Calculated properties

Formula & Symmetry & Case & Theory & Result \\
\hline
Hf$_{7}$TiO$_{16}$ & P-1 & - & r2SCAN & vibrational Helmholtz energy A$_{vib}$ at 50 K 69 meV per atom; vibrational Helmholtz energy A$_{vib}$ at 100 K 68 meV per atom; vibrational Helmholtz energy A$_{vib}$ at 200 K 59 meV per atom; vibrational Helmholtz energy A$_{vib}$ at 298 K 44 meV per atom; vibrational Helmholtz energy A$_{vib}$ at 600 K -39 meV per atom; vibrational Helmholtz energy A$_{vib}$ at 1000 K -204 meV per atom \\
Zn$_{2}$SnSiAs$_{4}$ & I-42m & mobile electrons & HSE06 + SOC & (S²σ/τ)_max at room temperature 4.6 ×10¹⁰ W/(m K² s); (S²σ/τ)_max at T = 600 K 16 ×10¹⁰ W/(m K² s); (S²σ/τ)_max at T = 900 K 36 ×10¹⁰ W/(m K² s) \\
γ-sodium aluminate & - & 600 K & r2SCAN & lattice contribution to the thermal conductivity 2.8 W/(m·K); isotopically pure lattice thermal conductivity 2.8 W/(m·K); lattice thermal conductivity at a grain size of 100 nm 2.4 W/(m·K); lattice thermal diffusivity α$_{L}$ 0.92 mm²/s; constant-volume volumetric heat capacity ρc_v 3.01 MJ/(m³ K); mode-heat-capacity-weighted average anharmonic linewidth as a percentage of frequency 6.9 \\
Zn$_{2}$SeS & R3m & - & r2SCAN & maximum thickness-shear-mode (TSM) coupling coefficient k² 0.1 %; maximum e$_{31}$,f 0.06 C m⁻²; (e$_{31}$,f²/ε)_max 0 GPa \\